Calculated properties

Q: What does HISS give for the (010) Cl₂FRb surface (Cm) (4.6 Å thick)?
A: The calculated E_g (direct) is 5.514 eV.